Computed values

| Compound | System | Method | Remark | Reaction enthalpy at 298 K [kJ/mol] |
|---|---|---|---|---|
| gas-phase reaction Al(CH3)Br2 → AlBr + CH3Br | - | r²SCAN-D4//PBE0-D3(BJ) | not checked against measurements | 302.5 |
| gas-phase reaction Al(N(CH3)2)2(iPr-amd) → Al(CH3CH(CH3)NC(CH2)NCH(CH3)CH3)(N(CH3)2) + HN(CH3)2 | iPr-amd: N,N'-diisopropylacetamidinate | optB88-vdW//PBE0-D3(BJ) | not checked against measurements | 230.0 |